Computed values

- Rb$_{2}$Pb$_{2}$Se$_{3}$ in C2/c, no. 15: r2SCAN+rVV10 shear modulus 9 GPa, Young's modulus 23 GPa
- Ti$_{2}$Be$_{3}$Zn in P6$_{3}$/mmc, no. 194: r2SCAN shear modulus 107 GPa, Young's modulus 250 GPa
- Er$_{3}$CuAl$_{3}$Sn$_{2}$ in P-62m, no. 189: r2SCAN shear modulus 49 GPa, Young's modulus 123 GPa
- V$_{4}$Mo$_{3}$Al in P4/mmm, no. 123: PBEsol formation energy -0.1 eV/atom
- HfBeSi in P63/mmc, (11-24) surface: r2SCAN surface energy 2.2 J/m2
- Mn$_{2}$Co$_{3}$Ge in P-3m1, no. 164: r2SCAN mean energy of a set of vacancies 1.14 eV
- CsAuI$_{2}$Br in I4/mmm, no. 139: r2SCAN+rVV10 density 5.79 g/cm³, energy above competing phases -1 meV/atom, cohesive energy 2.69 eV/atom
- Ge11SiN16 in Pm, (101) surface: r2SCAN (remark: may be polar) surface energy 1.7 J/m2
- Bi$_{4}$Ta$_{2}$O$_{11}$ in P-1, no. 2: r2SCAN depth of the self-trapped hole's level 1.36 eV, hole self-trapping energy 0.60 eV, depth of the level of a hole self-trapped on O 0.00 eV
- stannite Cu2CdSnS4 in I-42m: r2SCANh formation energy -0.6 eV/atom
- BaAg$_{2}$F$_{4}$ in Pnma, no. 62: r2SCAN shear modulus 15 GPa, Young's modulus 41 GPa
- La$_{3}$IrCu$_{5}$ in P-6m2, no. 187, (11-26) surface: r2SCAN surface energy 1.1 J/m2